First-principles data

* bare Cu(111) surface, reaction Ru(dmbd)(CO)3 → Ru(CO)3* + dmbd* (Ru(dmbd)(CO)3 = tricarbonyl(2,3-dimethylbutadiene)ruthenium) at a full inhibitor layer of 3-hexyne (bound by hexyne → C6H9* + ½ H2; 2.7 per nm²), less one molecule per cell,, 1.48 nm² cell, gas at 10 Pa: transition-state theory on rev-vdW-DF2//r2SCAN+rVV10 (remark: not checked against measurements; an unconfirmed saddle; the inhibitors move aside, over an unknown barrier; with estimated vibrations) Arrhenius parameter Ea for the rate constant from the adsorbed state at 250 °C 1.43 eV, log10 of the rate constant from the adsorbed state in s⁻¹ at 250 °C -2.7, log10 kr (reverse reaction, kr in s⁻¹) at 250 °C -1.9, log10 of the forward rate per site in s⁻¹ at 250 °C, ignoring the reverse reaction -11.1